Calculated properties

| compound | symmetry | functional | remark | formation energy per atom [eV atom⁻¹] |
|---|---|---|---|---|
| SnHf₂S₅Te | P3m1 | rev-vdW-DF2 | - | -0.95 |
| MnCo2Pt4Ni | P2/m | r2SCAN meta-GGA | doubtful: it includes the strain energy of another functional's geometry | -0.25 |